First-principles data

At the r²SCAN level, CrBeCe$_{3}$S$_{7}$ [#173] shows an E(VB) − E(VB−1) in the spin channel of the valence-band maximum of 0.00 eV and an energy offset to the valence-band maximum of the other spin channel of 1.21 eV.

At the r2SCAN+U level, NbCrCa$_{2}$O$_{6}$ [#87] shows an E(VB) − E(VB−1) in the spin channel of the valence-band maximum of 0.27 eV.

According to r2SCAN+U, 4H-Mn$_{2}$SrBaO$_{6}$ has an E(VB) − E(VB−1) in the spin channel of the valence-band maximum of 0.16 eV.

At the r²SCAN level, NpPtBa$_{2}$O$_{6}$ [#12] shows an E(VB) − E(VB−1) in the spin channel of the valence-band maximum of 0.29 eV.

At the r²SCAN level, IrAc$_{2}$K$_{2}$O$_{7}$ [#167] shows an E(VB) − E(VB−1) in the spin channel of the valence-band maximum of 0.00 eV.

At the r²SCAN level, AlCr$_{3}$ [#71] shows an E(VB) − E(VB−1) in the spin channel of the valence-band maximum of 0.34 eV.

At the r2SCAN+rVV10 level, C$_{13}$H$_{11}$CuN$_{3}$O$_{5}$S [#1] shows an E(VB) − E(VB−1) in the spin channel of the valence-band maximum of 0.09 eV and an energy offset to the valence-band maximum of the other spin channel of 0.02 eV.

According to r2SCAN+U, CaYV2O6 [Pc] has an E(VB) − E(VB−1) in the spin channel of the valence-band maximum of 0.06 eV.

At the r2SCAN+U level, TiCrSbO$_{6}$ [#102] shows an E(VB) − E(VB−1) in the spin channel of the valence-band maximum of 0.00 eV.

At the r²SCAN level, OsHg$_{2}$F$_{8}$ [#2] shows an E(VB) − E(VB−1) in the spin channel of the valence-band maximum of 0.57 eV.

According to r2SCAN+U, Co$_{3}$Cs$_{4}$F$_{10}$ [#2] has an E(VB) − E(VB−1) in the spin channel of the valence-band maximum of 0.02 eV and an energy offset to the valence-band maximum of the other spin channel of 0.02 eV.

According to r²SCAN, AgPd2F6 [P42/mnm] has an E(VB) − E(VB−1) in the spin channel of the valence-band maximum of 0.00 eV.

According to r2SCAN+U, Mn$_{2}$ZnRb$_{3}$F$_{9}$ [#164] has an E(VB) − E(VB−1) in the spin channel of the valence-band maximum of 0.00 eV.

At the r2SCAN+U+rVV10 level, MnLi$_{2}$GeBr$_{6}$ [#146] shows an E(VB) − E(VB−1) in the spin channel of the valence-band maximum of 0.14 eV.

At the r2SCAN+U level, Ti$_{3}$MgO$_{6}$ [#148] shows an E(VB) − E(VB−1) in the spin channel of the valence-band maximum of 0.04 eV.

According to r²SCAN, RuSnCa$_{2}$O$_{6}$ [#14] has an E(VB) − E(VB−1) in the spin channel of the valence-band maximum of 0.54 eV.

At the r2SCAN+U level, Fe$_{4}$Zn$_{3}$Bi$_{6}$O$_{24}$ [#2] shows an E(VB) − E(VB−1) in the spin channel of the valence-band maximum of 0.08 eV.

At the r²SCAN level, IrSr$_{2}$O$_{5}$ [#62] shows an E(VB) − E(VB−1) in the spin channel of the valence-band maximum of 0.00 eV.

According to r2SCAN+rVV10, TcTlCsBr$_{6}$ [#5] has an E(VB) − E(VB−1) in the spin channel of the valence-band maximum of 0.02 eV.

According to r2SCAN+rVV10, C$_{24}$H$_{22}$Cl$_{2}$CoN$_{6}$O$_{2}$ [#2] has an E(VB) − E(VB−1) in the spin channel of the valence-band maximum of 0.03 eV and an energy offset to the valence-band maximum of the other spin channel of 0.32 eV.

According to r2SCAN+rVV10, CdCuCs$_{2}$Br$_{6}$ [#139] has an E(VB) − E(VB−1) in the spin channel of the valence-band maximum of 0.23 eV.

At the r2SCAN+rVV10 level, GdLaH$_{2}$Cl$_{4}$ [#187] shows an E(VB) − E(VB−1) in the spin channel of the valence-band maximum of 0.16 eV.

At the r2SCAN+rVV10 level, OsCl$_{3}$F [#51] shows an E(VB) − E(VB−1) in the spin channel of the valence-band maximum of 0.00 eV.

According to r²SCAN, Hf$_{2}$CoCaN$_{4}$ [#63] has an E(VB) − E(VB−1) in the spin channel of the valence-band maximum of 0.08 eV.